compound	space group	case	observed	theory	remark	enthalpy of formation [eV/atom]
LaLu	No. 187	-	-	PET-OMat-S (machine-learned potential)	-	0.06
ordered Rb$_{0.5}$K$_{0.5}$Cl	No. 123	-	-	PET-OMat-S (machine-learned potential)	-	-2.09
chalcopyrite copper gallium selenide	No. 122	-	formation enthalpy = -316.6 kJ/mol	r2SCAN meta-GGA	-	-0.58
ZrHf$_{2}$CN$_{2}$	No. 6	-	-	r2SCAN meta-GGA	doubtful: it includes the strain energy of another functional's geometry	-1.75
LiC$_{12}$	No. 191	-	-	PBE+D4	doubtful: it includes the strain energy of another functional's geometry	-0.05
Al$_{2}$PBr	-	isolated sheet	-	SevenNet-l3i5 (machine-learned potential)	-	-0.43
In$_{2}$Ag	No. 164	-	-	GGA-PBE	-	0.01
Bi$_{2}$AuAgK$_{4}$	No. 12	-	-	DFT-LDA	-	-0.37
Al$_{5}$Cu$_{2}$Rh$_{5}$Ti$_{2}$	No. 99	-	-	optB88-vdW	doubtful: it includes the strain energy of another functional's geometry	-0.76
ordered K$_{0.25}$Na$_{0.75}$InTe$_{2}$	No. 89	-	-	r2SCAN meta-GGA	-	-0.78
C14 ScMn2	P63/mmc	-	-	PET-OMat-S (machine-learned potential)	-	-0.18
Ti$_{2}$PbBaO$_{6}$	No. 107	-	-	GGA-PBEsol	-	-2.80